DFT results

According to r2SCAN+rVV10//rev-vdW-DF2, CHCHC* + O* → CCHC* + OH* on Ru(0001) (remark: the same calculation in rev-vdW-DF2 missed its lab check) has an activation energy relative to the separately adsorbed reactants of 1.88 eV.
At the optB88-vdW//rev-vdW-DF2 level, oxygen-assisted abstraction Rh(CH2CHCH2)3* + O* → Rh(CH2CHCH2)2(CH2CHCH)* + OH* on Rh(111) precovered with 5.1 O per nm² (surface cell area 1.57 nm²) (remark: the same calculation in rev-vdW-DF2 missed its lab check on clean surfaces' barriers) shows an activation energy relative to the separately adsorbed reactants of 0.69 eV.
At the r2SCAN+rVV10//rev-vdW-DF2 level, acac_ad + CH3CH2OH_ad → Hacac_ad + CH3CH2O_ad on the (111) surface of Ir (Hacac: acetylacetone (enol), acac: acetylacetonate) (remark: the same calculation in rev-vdW-DF2 missed its lab check; the saddle is only one stage's, and another may be higher; DFT didn't follow the whole path; the top lies below the separated reactants or products) shows an activation energy relative to the separately adsorbed reactants of -0.12 eV.
At the rev-vdW-DF2 level, CH3C(CH2)CH3* + O* → CH3C(CH2)CH2* + OH* on Mo(321) (remark: this method missed its lab check) shows an activation energy relative to the separately adsorbed reactants of 1.12 eV.
According to RPBE//rev-vdW-DF2, the step in which surface-bound Al(CH3CH(CH2)CH3)2 and RhF6 react to leave Al(CH3CH(CH2)CH3)2F and RhF5 bound to the (110) face of RhAl terminated by aluminum and rhodium (remark: a lower minimum lies just before the saddle; further bonds break past the saddle; the top lies below the separated reactants or products) has an activation energy relative to the separately adsorbed reactants of -1.00 eV.